DFT results

- YMn2SnSi [Cmcm]: DFT (r2SCAN) (remark: doubtful: the cells may be in different spin or electronic states, so their differences needn't come from the stated change) mean interatomic distance between silicon and its 5 nearest neighbouring atoms 2.498 angstrom